Calculated properties

- Ga2Al3O8 (C2/m), (100) surface, 13.5 Å film: MACE-MPA-0 (machine-learned potential) surface energy 0.8 J/m2
- (0 1 0)-oriented Ba2PdPH surface (P21/m), slab thickness = 6.6 Å: PET-MAD-S 1.6 (machine-learned potential) surface energy 0.6 J/m2
- (1 1 0)-oriented YSc2Cu surface (Cmcm), slab thickness = 12.7 Å: vdW-DF2 (remark: doubtful: it includes the strain energy of another functional's geometry) surface energy 1.3 J/m2
- Zr4Ta2C5 (C2/m), (010) surface, 9.7 Å film: DFT-HSE06 (remark: doubtful: it includes the strain energy of another functional's geometry) surface energy 4.2 J/m2
- TaNbIn (I4mm), (100) surface, 5.2 Å film: r²SCAN+rVV10+SOC (remark: doubtful: it includes the strain energy of another functional's geometry) surface energy 2.5 J/m2
- (11-20)-oriented Ru2CoNi2Al3 surface (R3m), slab thickness = 6.1 Å: BLYP (remark: doubtful: it includes the strain energy of another functional's geometry) surface energy 1.5 J/m2
- (11-20)-oriented Sc4InC2S surface (P-6m2), slab thickness = 5.0 Å: DFT-PBEsol surface energy 1.7 J/m2
- (1 0 0)-oriented Y3Co surface (Pnma), slab thickness = 10.3 Å: MS1 (remark: doubtful: it includes the strain energy of another functional's geometry) surface energy 1.1 J/m2